Computed values

According to PET-OMat-S (machine-learned potential), In2SSe2 in I41md, tetragonal has a K0 of 19 GPa.
According to r²SCAN, YRuCu in Imma (+2% biaxial strain in the (001) plane) has a theoretical Eg of 0.0 eV.